At the RPBE ΔSCF on r2SCAN+rVV10 geometries level, a surface Mo atom (bonded to H and 10 Mo; level with the adsorbate-free surface's top heavy atom; one of 3 alike) beside the adsorbed product of the step OMe* → H2C=O* + H* (earlier: OMe is adsorbed alone) on bare Mo(110) (coverage 0.89 per nm²) (remark: the product may have lower forms) shows a binding energy of the Mo 3d5/2 photoemission line (zero at the Fermi level, calibrated using one measured line) of 227.71 eV and a Mo 3d5/2 CLS relative to the substrate component of -0.19 eV.